When a 5-layer stack of WSe2 in AbA BcB CbC BaB AbA stacking (stacking listed bottom to top, anions in uppercase) is calculated with DFT-LDA (remark: not checked against measurements), the lattice constant set equal to that of the freestanding monolayer is 3.252 Å, the electrostatic potential difference (vacuum above minus vacuum below) is -131.6 mV and the P_2D (out of plane, positive upward) is -1.165 pC/m.
When a 5-layer stack of WS2 in AbA BcB AbA CaC AbA stacking (sites lettered from the bottom, anions in capitals) is calculated with rev-vdW-DF2 (remark: not checked against measurements), the lattice constant set equal to that of the freestanding monolayer is 3.170 Å, the interlayer binding energy per interface is 22.54 meV/Å², the electrostatic potential difference (vacuum above minus vacuum below) is 0.1 mV and the P_2D (out of plane, positive upward) is 0.001 pC/m.
We ran DFT-LDA on a three-layer MoS2/WS2/MoS2 vdW heterostack with stacking order AbA-BcB-AbA (stacking notation starts at the bottom, capitals mark anions, common in-plane lattice imposed on the layers) (remark: not checked against measurements) and found that its lattice constant a is 3.124 Å, its electrostatic potential difference (vacuum above minus vacuum below) is 0.0 mV and its P_2D (out of plane, positive upward) is 0.000 pC/m.
When a parallel bilayer of MoSe2 sliding from AbA BcB to AbA CaC stacking (under a vertical pressure of 4 GPa, sites lettered from the bottom, anions in capitals) is calculated with rev-vdW-DF2 (remark: not checked against measurements), the lattice constant set equal to that of the freestanding monolayer is 3.294 Å, the change in the electrostatic potential jump, upper minus lower vacuum is 195.5 mV, the switchable 2D polarization (half the absolute change in out-of-plane dipole moment per unit area) is 0.866 pC/m, the C11 component of the monolayer's 2D stiffness tensor is 115.6 N/m and the C12 component of the monolayer's 2D stiffness tensor is 25.0 N/m.
We ran r2SCAN+rVV10 on an R-type MoS2 homobilayer switching from AbA BcB to AbA CaC stacking by interlayer sliding (ε_biaxial = -1%, registry given bottom first, anions in caps) (remark: not checked against measurements) and found that its lattice parameter fixed to that of the isolated monolayer at the same strain is 3.139 Å, its change in the electrostatic potential jump, upper minus lower vacuum is 102.4 mV, its switchable 2D polarization (half the absolute change in out-of-plane dipole moment per unit area) is 0.453 pC/m, its binding energy per area between adjacent layers is 21.72 meV/Å², its sliding energy barrier is 13.89 meV per unit cell and its sliding energy barrier per unit area is 1.627 meV/Å².
When a 5-layer stack of BN in Ab Ca Bc Ca Ab stacking (stacking listed bottom to top, anions in uppercase) is calculated with r2SCAN+rVV10, the lattice constant set equal to that of the freestanding monolayer is 2.498 Å, the electrostatic potential difference (vacuum above minus vacuum below) is 0.0 mV and the P_2D (out of plane, positive upward) is 0.000 pC/m.
We ran rev-vdW-DF2 on a stack of α-In2Se3-type Ga2Se3 (fourfold side down), α-In2Se3-type Ga2Se3 (fourfold side up) and α-In2Se3-type Ga2Se3 (fourfold side up) (bottom to top) in AbBcA BaCcB CbAaC stacking (stacking listed bottom to top, anions in uppercase) (remark: not checked against measurements) and found that its lattice constant set equal to that of the freestanding monolayer is 3.808 Å.
When a parallel H-MoTe2 homobilayer along the lateral displacement pathway from AbA BcB to AbA CaC (ε_biaxial = -4%, registry given bottom first, anions in caps) is calculated with rev-vdW-DF2 (remark: not checked against measurements), the lattice parameter fixed to that of the isolated monolayer at the same strain is 3.382 Å, the change in the electrostatic potential jump, upper minus lower vacuum is 71.2 mV, the switchable 2D polarization (half the absolute change in out-of-plane dipole moment per unit area) is 0.315 pC/m, the C11 component of the monolayer's 2D stiffness tensor is 122.6 N/m and the C12 component of the monolayer's 2D stiffness tensor is 24.5 N/m.
We ran rev-vdW-DF2 on a bilayer of MoSSe (S-Mo-Se from the bottom) sliding from AbA BcB to AbA CaC stacking (stacking listed bottom to top, anions in uppercase) (remark: not checked against measurements) and found that its lattice constant set equal to that of the freestanding monolayer is 3.228 Å, its change in the electrostatic potential jump, upper minus lower vacuum is 122.2 mV and its switchable 2D polarization (half the absolute change in out-of-plane dipole moment per unit area) is 0.541 pC/m.
When a 3-layer stack of α-In2Se3 (fourfold side down) in AbBcA BcCaB CaAbC stacking (sites lettered from the bottom, anions in capitals) is calculated with r2SCAN+rVV10, the lattice constant set equal to that of the freestanding monolayer is 4.028 Å.
We ran r2SCAN+rVV10 on a bilayer of MoSSe (S-Mo-Se from the bottom) on WSe2 sliding from AbA BaB to AbA CbC stacking (sites lettered from the bottom, anions in capitals, strained to a common lattice) (remark: not checked against measurements) and found that its lattice constant a is 3.269 Å, its in-plane biaxial strain of the WSe2 layer is -1.04 %, its biaxial strain of the MoSSe (S-Mo-Se from the bottom) layer is 1.03 %, its magnitude of the electrostatic potential step across a lone MoSSe layer on this lattice is 0.732 V, its change in the electrostatic potential jump, upper minus lower vacuum is -15.3 mV and its switchable 2D polarization (half the absolute change in out-of-plane dipole moment per unit area) is 0.068 pC/m.
We ran r2SCAN+rVV10 on a parallel bilayer of Bi2Se3 on InSe sliding from AbbA BcAbC to AbbA CaBcA stacking (stacking notation starts at the bottom, capitals mark anions, common in-plane lattice imposed on the layers) (remark: not checked against measurements) and found that its lattice constant a is 4.071 Å, its in-plane biaxial strain of the InSe layer is 1.66 %, its in-plane biaxial strain of the Bi2Se3 layer is -1.35 %, its change in the electrostatic potential jump, upper minus lower vacuum is 2.8 mV, its switchable 2D polarization (half the absolute change in out-of-plane dipole moment per unit area) is 0.012 pC/m and its interlayer binding energy (in AbbA CaBcA stacking) is 16.28 meV/Å².
We ran r2SCAN+rVV10 on the Ga2S3 analogue of monolayer α-In2Se3 (relaxed from a polar start, fourfold metal below and sixfold above) and found that its lattice constant a is 3.593 Å.
We ran r2SCAN+rVV10 on a 3-layer stack of GaS in AbbA BccB AbbA stacking (sites lettered from the bottom, anions in capitals) and found that its lattice constant set equal to that of the freestanding monolayer is 3.576 Å.
We ran r2SCAN+rVV10 on a 4-layer stack of InSe in AbbA BccB AbbA BccB stacking (stacking listed bottom to top, anions in uppercase) and found that its lattice constant set equal to that of the freestanding monolayer is 4.005 Å.